First-principles data

ωB97M-V//r²SCAN+rVV10 gives HfI4 adsorbed on a full inhibitor layer of butylphosphonic acid (bound by BuPO3H2 + OH* → PC4H10O3* + H2O; 3.4 per nm²) on non-crystalline SiO2 with 4.1 surface OH groups per square nanometer (surface cell area 1.45 nm²) (remark: not checked against measurements; one patch of a glass that a learned potential made; the slab has a lower form) a molecular adsorption energy (negative if bound) of -2.13 eV.